Compound, Symmetry, Method, Remark, Highest phonon wavenumber at q = 0 (without LO–TO splitting) [1/cm]
CuCo2Ni, I-4m2, DFT-PBEsol, without LO-TO splitting, 281